Computed values

DFT-LDA run on Sr2Ir2Si5Ge (Amm2) (remark: doubtful: it includes the strain energy of another functional's geometry) finished: formation energy referenced to the I4mm phases of SrIrGe₃ and SrIrSi₃ = -7.957 meV atom⁻¹
DFT-LDA run on orthorhombic GeIrSi₂Sr (Fmm2, orthorhombic) (remark: doubtful: it includes the strain energy of another functional's geometry) finished: formation energy referenced to the I4mm phases of SrIrGe₃ and SrIrSi₃ = -13.62 meV atom⁻¹